DFT results

compound & symmetry & case & theory & remark & result \\
\hline
H2O* dissociation to OH* and H* on the Mo(110) surface at a Cp precoverage of 2.3 nm⁻² & - & 1.75 nm² surface supercell & harmonic transition-state theory on r2SCAN+rVV10//rev-vdW-DF2 & the same calculation in rev-vdW-DF2 missed its lab check on clean surfaces' barriers & log10 k_fwd (s⁻¹) at 200 °C 10.7; log10 k_fwd (s⁻¹) at 300 °C 11.1; log10 k_fwd (s⁻¹) at 400 °C 11.3; log10 of the backward rate constant in site⁻¹ s⁻¹ at 300 °C and unit coverages -2.6 \\
clean AlN(10-10) surface & - & intact adsorbed TiCl4, adsorbed at a surface density of 1.08 × 10¹⁴ per cm² & r2SCAN on r2SCAN+rVV10 geometries & partly dissociated, with a bond stretched by over 18% & E_vac(with adsorbate) − E_vac(without adsorbate) 0.62 eV \\
(10-10) 180° domain wall in wurtzite MgSe & - & zigzag IDB* & r2SCAN+rVV10 & - & average magnesium bond length within a domain 2.567 Å; average bond length of Mg at the domain wall 2.564 Å; ⟨d(Mg)⟩, saddle point of wall motion 2.550 Å \\
Ir(MeCp)(chd) adsorbed on Ir(111) precovered with 1.2 (MeCp) per nm² & - & 1.61 nm² cell, chd: 1,3-cyclohexadiene & RPBE//rev-vdW-DF2 & the same calculation in rev-vdW-DF2 missed its lab check on clean surfaces; it binds differently on the clean surface & shift in adsorption energy vs. the clean surface (positive if weaker) -0.12 eV \\
wurtzite InN & P63mc & As on N's site & DD-RSH-CAM & an unsure finite-size correction; not converged with the cell's size; a charge may not be stable; this method missed its lab check & (+1/+2) thermodynamic transition level above the valence band edge 0.01 eV; (+1/+2) thermodynamic transition level below the conduction band edge 0.67 eV \\
ZrBi & Cmcm, orthorhombic & crystal structure from r²SCAN, cell edges a, b, c in order of increasing length & LAK + Boltzmann transport with a constant mean free path & not checked against measurements & transverse Lorentz-force magnetoresistance Δρ/ρ (mean over three axes, B × MFP = 100 T nm) 1.2 %; transverse Lorentz-force magnetoresistance Δρ/ρ (mean over three axes, B × MFP = 1000 T nm) 34 %; orbital contribution to the longitudinal magnetoresistance at Bλ = 100 T nm, averaged over x, y and z 0.40 %; orbital contribution to the longitudinal magnetoresistance at Bλ = 1000 T nm, averaged over x, y and z 8.3 % \\
monoclinic HfO2(-111) hydroxylated to 2.3 bridged and 2.3 terminal OH groups/nm² & - & surface O atom (bonded to 3 Hf, and to Hf of the adsorbate; 1.2 Å below the adsorbate-free surface's top heavy atom) beside the adsorbed product of the step (O)2Hf(NMe2)2* + H2O → (O)2Hf(NMe2)(OH)* + HNMe2 (earlier: Hf(NMe2)4 binds at O-H and loses NMe2 as HNMe2, then the grafted group loses NMe2 as HNMe2 to another O-H), adsorbed at a surface density of 0.76 × 10¹⁴ per cm² & r2SCAN ΔSCF on r2SCAN+rVV10 geometries & its lab check passed, but had no case like this; the product may have lower forms & O 1s core ionization energy (relative to the vacuum level of the surface with no adsorbate, calibrated using one experimental peak) 535.17 eV; oxygen 1s core-electron binding energy shift (ΔCEBE) from the same level in the substrate -0.04 eV; initial-state contribution to the substrate-referenced oxygen 1s binding-energy shift 0.01 eV; relaxation contribution to the O 1s chemical shift with respect to the substrate peak -0.05 eV \\
4H-SiC & P63mc & Zn on Si's site, 4H polytype, hexagonal (h) Si site, neutral, 2 unpaired electrons, 1e20 defects/cm³ & PBEsol (partly with r2SCAN force constants) + T-matrix and Boltzmann transport & the same calculation in r2SCAN missed its lab check; leaves out scattering by the defect's spin or reorientation; rough, as its electronic state depends on the k-points; sensitive to a small gap between the defect's levels & phonon thermal conductivity normal to the c-axis at 300 K 170 W/m·K; phonon thermal conductivity parallel to the c-axis at T = 300 K 157 W/m·K \\